{"formula": "AuMo", "sg": "R-3m", "xc": "MACE-MPA-0 (machine-learned potential)", "energy of mixing from Mo and Au in the Im-3m structure [meV/atom]": 561.5}